First-principles data

| Crystal | System | Method | Remark | Result |
|---|---|---|---|---|
| SiO$_{2}$(101) surface (α-cristobalite) bearing 4.9 OH/nm² as single silanols | reaction O-InMe2* + H2O + H2O → O-InMe(OH)* + CH4 + H2O (co-reactant's ligand exchange; following O-H* + InMe3 → O-InMe2* + CH4; the grafted In is bonded to one O and one OH of the surface), periodic surface cell, 1.63 nm² | HSE06-D3(BJ)//r²SCAN+rVV10 | r2SCAN+rVV10 missed its lab check on barriers | forward reaction barrier from the adsorbed state 1.22 eV; transition-state energy relative to the separated reactants -0.08 eV; backward barrier from the adsorbed products 1.83 eV; overall energy barrier including desorption (largest rise from any state to a later one) 1.22 eV |
| otherwise Cl-covered Si(001)-2×1 | reaction SiH2I2(g) → SiH2I* + I* (dissociative adsorption) at the two atoms of one dimer (bare Si and bare Si), 2.36 nm² cell | r²SCAN+rVV10 | this method missed its lab check on barriers | forward reaction barrier from the adsorbed state 0.06 eV; transition-state energy relative to the separated reactants -0.88 eV; energy barrier of the reverse step 1.62 eV |
| amorphous HfO$_{2}$ with 6.7 OH/nm² | reaction APTES → C9H22NO3Si* + H* (by N-H scission; APTES = (3-aminopropyl)triethoxysilane), simulation cell cross-section 1.19 nm² | optB88-vdW//r²SCAN+rVV10 | r2SCAN+rVV10 missed its lab check on barriers; a higher saddle may lie on the way; an unconfirmed saddle; one patch of a glass that a learned potential made | transition-state energy relative to the adsorbed state 1.17 eV; transition-state energy relative to the separated reactants -0.99 eV |
| GaN(0001), with OH on three in four of the top Ga atoms and H2O on the rest | reaction O-H* + SiMe3(NMe2) → O-SiMe3* + HNMe2 (first ligand exchange), periodic surface cell, 1.05 nm² | ωB97M-V//r²SCAN+rVV10 | r2SCAN+rVV10 missed its lab check on barriers; a lower path may exist; the polar slab has an unscreened field | forward reaction barrier from the adsorbed state 1.28 eV; transition-state energy relative to the separated reactants 0.63 eV; backward barrier from the adsorbed products 1.60 eV; overall energy barrier including desorption (largest rise from any state to a later one) 1.28 eV |
| Cl/Si$_{0.5}$Ge$_{0.5}$(100)-(2×1) (two Cl per dimer, one on each atom) | reaction AsH3 → AsH2* + H*, simulation cell cross-section 1.22 nm² | rev-vdW-DF2//r²SCAN+rVV10 | r2SCAN+rVV10 missed its lab check on barriers; one random arrangement of the alloy | transition-state energy relative to the adsorbed state 1.55 eV; transition-state energy relative to the separated reactants 1.41 eV |
| bare Cu(111) | reaction NMe3 → C3H8N* + H* (by C-H scission; NMe3 = trimethylamine), 0.88 nm² cell | RPBE//r²SCAN+rVV10 | r2SCAN+rVV10 missed its lab check on barriers | transition-state energy relative to the adsorbed state 0.98 eV; transition-state energy relative to the separated reactants 1.21 eV |
| amorphous Si$_{3}$N$_{4}$ with 4.3×10¹⁴ cm⁻² NH$_{2}$ and 4.3×10¹⁴ cm⁻² NH | reaction N-H* + HBpin → N-B(pin)* + H2 (HBpin = pinacolborane), simulation cell cross-section 1.16 nm² | HSE06-D3(BJ)//r²SCAN+rVV10 | r2SCAN+rVV10 missed its lab check on barriers; its edge-sharing tetrahedra may be unusually reactive; one patch of a glass that a learned potential made; the slab has a lower form | transition-state energy relative to the adsorbed state 1.04 eV; transition-state energy relative to the separated reactants 0.02 eV |
| clean rutile TiO$_{2}$(110) surface | etch step CH3F(g) → CH3 (on 1 O) + F (on 1 Ti) (CH3F breaking its C-F bond), 1.15 nm^2 surface supercell | r²SCAN+rVV10 | not checked against measurements; sensitive to the slab's thickness | intrinsic barrier from the adsorbed state 1.78 eV; transition-state energy relative to the separated reactants 1.01 eV; E$_{b}$,rev 2.85 eV |
| amorphous Al$_{2}$O$_{3}$ with 7.2 OH/nm² | reaction O-[C4H12NSi]* + Mo(NtBu)2(NMe2)2 → O-Mo(NtBu)2(NMe2)* + [C4H12NSi]NMe2 (Mo(NtBu)2(NMe2)2 = bis(tert-butylimido)bis(dimethylamido)molybdenum) at a full inhibitor layer of bis(dimethylamino)dimethylsilane (bound by SiMe2(NMe2)2 + H* → SiC4H12N* + C2H7N; 1.8 per nm²), simulation cell cross-section 1.11 nm² | HSE06-D3(BJ)//r²SCAN+rVV10 | not checked against measurements; a higher saddle may lie on the way; an unconfirmed saddle; crowded by its periodic images; one patch of a glass that a learned potential made; the slab has a lower form | transition-state energy relative to the adsorbed state 3.70 eV |
| Cu$_{2}$O(100) model of the Cu native oxide, with 5.6 bridging OH sites per nm² | reaction O-H* + Mo(MeCp)(CO)2(NO) → O-Mo(CO)2(NO)* + MeCpH (Mo(MeCp)(CO)2(NO) = dicarbonyl(methylcyclopentadienyl)(nitrosyl)molybdenum), simulation cell cross-section 1.43 nm² | HSE06-D3(BJ)//r²SCAN+rVV10 | r2SCAN+rVV10 missed its lab check on barriers | transition-state energy relative to the adsorbed state 1.40 eV; transition-state energy relative to the separated reactants 0.37 eV |
| clean Pt(111) surface | reaction Mo(MeCp)(CO)2(NO) → Mo(MeCp)(CO)2* + NO* (Mo(MeCp)(CO)2(NO) = dicarbonyl(methylcyclopentadienyl)(nitrosyl)molybdenum), simulation cell cross-section 1.07 nm² | optB88-vdW//r²SCAN+rVV10 | r2SCAN+rVV10 missed its lab check on barriers; its electronic state is in doubt | transition-state energy relative to the adsorbed state 0.12 eV; transition-state energy relative to the separated reactants -2.62 eV |
| bare W(110) | reaction [CH3S]* + MoCl5 → Cl* + [CH3S]MoCl4* at a full inhibitor layer of methanethiol (bound by MeSH → CH3S* + ½ H2; 8.1 per nm²), 1.48 nm² cell | r²SCAN+rVV10 | not checked against measurements; a lower path may exist; from a constrained structure, not a true saddle; the adsorbed precursor is ionized, so this holds only at about one per cell | transition-state energy relative to the adsorbed state 2.38 eV |